DFT results

PBEsol ΔSCF on r²SCAN+rVV10 geometries run on Ru(0001), with a quarter layer of O in hcp hollows (2×2), surface Ru atom (bonded to O and 9 Ru, and to C and Co of the adsorbate; 1.1 Å below the adsorbate-free surface's top heavy atom; one of 2 alike) beside intact adsorbed CoCp(CO)2, coverage 0.99 per nm² (remark: its lab check passed, but had no case like this) finished: Ru 3d5/2 binding energy (referenced to the Fermi level, calibrated to one measured line) = 280.16 eV, Ru 3d5/2 CLS relative to the substrate component = 0.16 eV